Computed values

| Formula | Space group | Method | Result |
|---|---|---|---|
| RbNaSO4 | #11 | r²SCAN with spin–orbit coupling | r2SCAN gap with the coupling 5.94 eV |
| Ca2Ir2In | #15 | r²SCAN | reflectance (450 nm) 46 %; reflectance (550 nm) 46 %; reflectance (633 nm) 46 %; reflectance (650 nm) 45 % |